* La<sub>6</sub>CrGe<sub>2</sub>S<sub>14</sub> (P1, #1): r²SCAN mean Bader basin volume (La) 20.8 Å³, mean Bader basin volume (Cr) 11.7 Å³, mean Bader basin volume (Ge) 12.1 Å³, mean Bader basin volume (S) 27.5 Å³
* BaSe2 (C2/c): r2SCAN+rVV10 shifted to the HSE06 gap refractive index at 589 nm (perpendicular to the ab plane) 2.25, refractive index at 589 nm (along b) 2.93, refractive index at 589 nm (along a) 4.15
* SrMgAl (Imm2, #44): r²SCAN nearest neighbours (Al–Al) 2.86 Å, nearest neighbours (Mg–Al) 2.92 Å, nearest neighbours (Sr–Al) 3.42 Å, nearest neighbours (Sr–Mg) 3.47 Å
* V<sub>2</sub>Fe (I4/mmm, #139): r²SCAN largest spin moment within a sphere 2.25 μB
* Ti8Sn4ON3 (P-3m1): r²SCAN mean Bader basin volume (Ti) 10.2 Å³, mean Bader basin volume (Sn) 25.7 Å³, mean Bader basin volume (O) 10.5 Å³, mean Bader basin volume (N) 12.2 Å³
* CsZnBe<sub>2</sub>F<sub>8</sub> (R-3, #148): r²SCAN site moments (Zn) 0.23 μB
* ErTiGe (P4/nmm): r²SCAN energy of formation -0.81 eV per atom
* SrPtO3 (Cmcm): r²SCAN hole mass (along c) 0.98 m_e, hole mass (along a) 5.8 m_e, hole mass (along b) 16 m_e
* lithium chlorite (P4<sub>2</sub>/ncm, #138): r2SCAN+rVV10 mean electron mass 1.20 electron masses
* Sr<sub>2</sub>PdCuIn<sub>4</sub> (Amm2, #38): r²SCAN energy of formation -0.55 eV per atom
* Ag<sub>2</sub>Au (I4/mmm, #139): r²SCAN states at the Fermi level per eV per atom of its element (Ag 4d) 0.039, states at the Fermi level per eV per atom of its element (Au 5d) 0.084
* Sc<sub>2</sub>PdAl (P4/mmm, #123): r²SCAN plasma frequency 4.09 eV, rms Fermi velocity 5.43 ×10⁵ m/s, resistivity times mean free path 16.6 ×10⁻¹⁶ Ω m², lowest plasma frequency 3.65 eV, highest plasma frequency 4.29 eV, resistivity times mean free path along best axis 14.9 ×10⁻¹⁶ Ω m²
* Th(NO3)2(OH)2·2H2O (C2/c): r2SCAN+rVV10 hole mass (at 21° from the normal to the ab plane) 18 m_e, hole mass (along [10−1]) 26 m_e, hole mass (along b) 32 m_e
* Gd<sub>2</sub>Bi<sub>2</sub>O<sub>7</sub> (Fd-3m, #227): r²SCAN net moment 1.19 μB per atom
* CoGe<sub>13</sub>Si<sub>17</sub>P (Pm, #6): r²SCAN volume 20.7 Å³ per atom
* FeRh5Ga2 (I4/mmm): r²SCAN elastic constant (C11) 328 GPa, elastic constant (C12) 148 GPa, elastic constant (C13) 196 GPa, elastic constant (C33) 292 GPa, elastic constant (C44) 137 GPa, elastic constant (C66) 115 GPa